Simulation summary

LiSrB3S6 (Cc) / DFT (PBE) / mean distance from Sr to its 10 nearest neighbours 3.259 Å